compound & space group & system & functional & remark & result & experiment \\
\hline
IrPtO$_4$ & No. 164 & +0.8% biaxial strain parallel to (0001) & PBEsol & - & near-Fermi-level density of states (DOS, window half-width ≈ 0.2 eV) 0.445 states/eV per atom & - \\
Ba$_2$IrO$_4$ & No. 139 & +3% strain applied along the [100] axis & WC & - & near-Fermi-level density of states (DOS, window half-width ≈ 0.2 eV) 0.487 states/eV per atom & - \\
WAsF & No. 187 & - & PW91 & - & near-Fermi-level density of states (DOS, window half-width ≈ 0.2 eV) 0.907 states/eV per atom & - \\
Li$_3$Ag$_3$PAs & No. 156 & +1% strain applied along the [0001] axis & rSCAN & - & near-Fermi-level density of states (DOS, window half-width ≈ 0.2 eV) 0.027 states/eV per atom & - \\
In$_2$GaSb$_3$ & No. 156 & - & r2SCAN & doubtful & near-Fermi-level density of states (DOS, window half-width ≈ 0.2 eV) 0.013 states/eV per atom & - \\
ZrMoS$_4$ & No. 187 & - & LDA & doubtful & near-Fermi-level density of states (DOS, window half-width ≈ 0.2 eV) 0.188 states/eV per atom & - \\
MnFe4Co3 & Cmm2 & -0.75% biaxial strain in the (001) plane & PBE & - & near-Fermi-level density of states (DOS, window half-width ≈ 0.2 eV) 1.024 states/eV per atom; spin polarization around the Fermi energy -11.65 %; max. atomic spin moment m$_s$ 2.568 μ_B; energy difference ΔE with respect to the unstrained lattice 1.537 meV atom⁻¹; mean in-plane stress σ$_∥$ (positive = tensile) -2.802 GPa & - \\
PbTaO3 & Pm-3m & at 20 GPa & SCAN & - & near-Fermi-level density of states (DOS, window half-width ≈ 0.2 eV) 0.397 states/eV per atom & - \\
ordered Nb$_{0.5}$Ta$_{0.5}$VSi$_2$ & No. 47 & lattice fixed to that of HfTaV$_2$Si$_4$ & PBEsol & - & near-Fermi-level density of states (DOS, window half-width ≈ 0.2 eV) 0.627 states/eV per atom & - \\
RuFe2Pt & P4/mmm & on the lattice of RuFe2Ni & PBEsol & - & near-Fermi-level density of states (DOS, window half-width ≈ 0.2 eV) 1.495 states/eV per atom; spin polarization around the Fermi energy -34.24 %; max. atomic spin moment m$_s$ 2.427 μ_B & - \\
AuPdSn2 & P-3m1 & - & PBE & - & near-Fermi-level density of states (DOS, window half-width ≈ 0.2 eV) 0.387 states/eV per atom; average band velocity magnitude at E$_F$ 9.123 10⁵ m/s & - \\
PtFe & Pm-3m & - & PBE+SOC & not the ground state & near-Fermi-level density of states (DOS, window half-width ≈ 0.2 eV) 1.386 states/eV per atom; average band velocity magnitude at E$_F$ 2.583 10⁵ m/s; max. atomic spin moment m$_s$ 3.009 μ_B & PtFe (CuAuI type, P4/mmm): ordered moment 2.8 μB (for Fe, 300 K, ordered, moment parallel to c, neutron diffraction) \\
TiW$_2$ & No. 65 & - & r²SCAN+rVV10 & - & near-Fermi-level density of states (DOS, window half-width ≈ 0.2 eV) 0.886 states/eV per atom & - \\
L12 NbRu3 & Pm-3m & at 7.5 GPa & r²SCAN+rVV10 & - & near-Fermi-level density of states (DOS, window half-width ≈ 0.2 eV) 1.007 states/eV per atom; average band velocity magnitude at E$_F$ 5.353 10⁵ m/s & - \\
PtPd$_2$Ni$_3$Si$_3$ & No. 6 & +2% biaxial strain parallel to (001) & PBE & - & near-Fermi-level density of states (DOS, window half-width ≈ 0.2 eV) 0.254 states/eV per atom; energy difference ΔE with respect to the unstrained lattice 4.938 meV atom⁻¹; mean in-plane stress σ$_∥$ (positive = tensile) 2.970 GPa & - \\
GaAlBi2 & P3m1 & - & PW91 & - & near-Fermi-level density of states (DOS, window half-width ≈ 0.2 eV) 0.031 states/eV per atom & - \\
V$_4$CN$_3$ & No. 156 & -1.5% strain applied along the [11-20] axis & LAK & - & near-Fermi-level density of states (DOS, window half-width ≈ 0.2 eV) 0.606 states/eV per atom & - \\
Ag$_2$In$_2$AsF & No. 99 & at 10 GPa & LDA & - & near-Fermi-level density of states (DOS, window half-width ≈ 0.2 eV) 0.269 states/eV per atom & - \\
NbVP$_2$ & No. 44 & - & PBEsol & doubtful & near-Fermi-level density of states (DOS, window half-width ≈ 0.2 eV) 0.222 states/eV per atom & - \\
CuNi$_2$AuSn$_2$ & No. 164 & - & r2SCAN & - & near-Fermi-level density of states (DOS, window half-width ≈ 0.2 eV) 0.300 states/eV per atom & - \\
Co2InNi & Cmmm & on the lattice of Co2PdNi & PW91 & - & near-Fermi-level density of states (DOS, window half-width ≈ 0.2 eV) 1.288 states/eV per atom; average band velocity magnitude at E$_F$ 2.209 10⁵ m/s; spin polarization around the Fermi energy -65.23 %; max. atomic spin moment m$_s$ 1.172 μ_B & - \\
B2 CoFe & - & - & r²SCAN+rVV10 & - & near-Fermi-level density of states (DOS, window half-width ≈ 0.2 eV) 0.364 states/eV per atom; average band velocity magnitude at E$_F$ 5.715 10⁵ m/s; spin polarization around the Fermi energy -24.11 %; max. atomic spin moment m$_s$ 3.041 μ_B & ordered moment 3.05 μB (ordered CsCl type, for Fe, approximate) \\
Ru$_6$Ge$_2$Si & No. 174 & - & WC & - & near-Fermi-level density of states (DOS, window half-width ≈ 0.2 eV) 0.798 states/eV per atom & - \\
La$_3$Al & No. 221 & - & PBEsol & - & near-Fermi-level density of states (DOS, window half-width ≈ 0.2 eV) 1.278 states/eV per atom; average band velocity magnitude at E$_F$ 3.378 10⁵ m/s & - \\
corundum V2O3 & R-3c & +2.4% uniaxial strain along [0001], other dimensions held & PBEsol & doubtful: the average over energy may be far from the value at the Fermi level itself, and can even change the other way & near-Fermi-level density of states (DOS, window half-width ≈ 0.2 eV) 0.301 states/eV per atom & - \\
Hf1 Mo2 N4 W1 & P3m1, No. 156 & under 2.5 GPa & MS2 & - & near-Fermi-level density of states (DOS, window half-width ≈ 0.2 eV) 0.348 states/eV per atom & - \\
HfMoN2 & P-6m2 & +1% biaxial strain in the (0001) plane & PBE & - & near-Fermi-level density of states (DOS, window half-width ≈ 0.2 eV) 0.648 states/eV per atom; energy difference ΔE with respect to the unstrained lattice 3.068 meV atom⁻¹; mean in-plane stress σ$_∥$ (positive = tensile) 4.744 GPa & - \\
L12 TiPd$_3$ & - & - & r2SCAN & doubtful & near-Fermi-level density of states (DOS, window half-width ≈ 0.2 eV) 0.305 states/eV per atom & - \\
Cr3TlB4 & Pmmm & - & PBE & - & near-Fermi-level density of states (DOS, window half-width ≈ 0.2 eV) 0.582 states/eV per atom; spin polarization around the Fermi energy -0.20 %; max. atomic spin moment m$_s$ 0.585 μ_B & - \\
Ag & Fm-3m & - & r2SCAN & - & near-Fermi-level density of states (DOS, window half-width ≈ 0.2 eV) 0.258 states/eV per atom; average band velocity magnitude at E$_F$ 14.69 10⁵ m/s; Voigt–Reuss–Hill shear modulus 29.77 GPa; VRH Young's modulus 81.58 GPa; elastic constant C$_{11}$ 125.7 GPa; elastic constant C$_{12}$ 94.05 GPa & shear modulus 29 GPa (fcc), Young's modulus 78 GPa (approximate), C11 122 GPa (cubic, single crystal, 298 K, adiabatic), C12 92 GPa (cubic, single crystal, 298 K, adiabatic) \\
Cu$_3$Se$_2$ & No. 35 & -1.2% biaxial strain parallel to (001) & SCAN & - & near-Fermi-level density of states (DOS, window half-width ≈ 0.2 eV) 0.823 states/eV per atom & - \\
In$_3$PSb$_2$ & No. 139 & +0.8% strain applied along the [100] axis & PBE & - & near-Fermi-level density of states (DOS, window half-width ≈ 0.2 eV) 0.614 states/eV per atom; energy difference ΔE with respect to the unstrained lattice 0.216 meV atom⁻¹; tension-positive uniaxial stress 0.316 GPa & - \\